Calculated properties

Hf2InN in P63/mmc, hexagonal was studied in the Boltzmann equation for a metal (on r²SCAN's electron-phonon coupling, with PBEsol's spin-orbit correction), where its electron MFP at 300 K (r²SCAN, incl. SOC correction if any) equals 7.2 nm, its ρ_ph(300 K) from r2SCAN with any SOC correction equals 27.18 uOhm cm, its r2SCAN square-wire resistivity ρ (w = 8 nm, T = 300 K, any SOC correction included) equals 46.9 uOhm cm, its Drude relaxation time at 300 K (r2SCAN, with any spin-orbit correction) equals 12.2 fs, its maximum-to-minimum directional resistivity ratio from r2SCAN with any spin-orbit coupling correction equals 1.37 and its r2SCAN electron-phonon resistivity at 300 K in the lowest-resistivity direction, including any SOC correction equals 24.74 uOhm cm.